crystal & case & theory & remark & Cu self-interstitial migration energy along [-101] [eV] & Cu self-interstitial migration energy along [1-21] [eV] \\
\hline
Cu self-diffusion along the coincidence interface of Cu(111) with C-terminated 3C-SiC(-1-1-1) & matched at 13:9 surface cells, rotated by 13.9°, SiC strained by -1.4% and -1.4% & r2SCAN & this method missed its lab check; an idealized interface; may depend on the cell's width & 0.52 & 0.52 \\